Task: estimate the r²SCAN+rVV10//rev-vdW-DF2 result for an adlayer of HCOO on Ni(111) (0.85 nm² cell) (remark: not checked against measurements; the surface itself rearranges; at best metastable in rev-vdW-DF2; a forced packing, past saturation; its magnetic state may differ from rev-vdW-DF2's).
Answer: adlayer formation energy per adsorbate at 11.8 nm⁻², from H2O(g), CH4(g) and H2(g) 2.13 eV

Task: estimate the PW6B95-D3(BJ)//ωB97X-D3(BJ) result for the gas-phase abstraction TaBr5 + CH3 → TaBr4 + CH3Br (remark: the same calculation in ωB97M-V missed its lab check on transition metals' reaction enthalpies; strong spin-orbit coupling is left out).
Answer: reaction enthalpy ΔH_r (298 K) -20.7 kJ/mol

Task: estimate the r²SCAN+rVV10 result for the reaction Si2H6(g) → SiH3* + SiH3* (dissociative adsorption) at two bonded surface atoms (bare Ge and bare Ge) on H-covered Si(110) surface, apart from the reacting sites (1.25 nm² supercell) (remark: this method missed its lab check on barriers).
Answer: activation energy from the adsorbed state 0.75 eV, E_TS − E(separated reactants) 0.34 eV, reverse activation energy 2.42 eV and overall barrier height, largest energy difference between any state and a later, higher one 0.75 eV

Q: What does HSE06 on r²SCAN geometries give for crystalline InP (F-43m) containing 6.25 C_P impurities per hundred P sites (1.2×10²¹ cm⁻³) (neutral dopants in a periodic supercell, lattice constants fixed at the undoped r2SCAN+rVV10 values, without SOC) (remark: this method missed its lab check)?
A: The calculated dopant-induced band-gap change ΔE_g between host-derived band edges is -0.223 eV.

Task: estimate the DFT (PBEsol) result for t-Hf0.5Zr0.5O2 (P42/nmc) (on a (101) polar-phase template at -2% epitaxial strain, in its own energetically favored orientation, one Hf16Zr16O64 quasirandom configuration) (remark: not checked against measurements).
Answer: minimum pseudocubic lattice parameter 4.934 Å, intermediate edge length of the pseudocubic cell 5.083 Å and length of the longest pseudocubic cell edge 5.191 Å

Task: estimate the PBEsol on r²SCAN geometries result for Mn migration by the interstitial mechanism in TiC (Fm-3m) (remark: not checked against measurements).
Answer: barrier to long-range 3D migration 0.31 eV and E_sol of Mn at the highest saddle point (μ_Mn = E_bulk) 6.63 eV

Q: What does CCSD(T)//ωB97X-D3(BJ) give for the gas-phase dissociation AlCl(NEt2) → AlCl + NEt2 (remark: not checked against measurements)?
A: The BDE(0 K) is 1.88 eV.

Task: estimate the LDA on r²SCAN geometries result for slip by [100] on (001) in NiSi2 (Fm-3m) (between atomic planes 1.35 Å apart) (remark: not checked against measurements).
Answer: unstable stacking-fault energy, relaxed only along the normal 1628 mJ/m²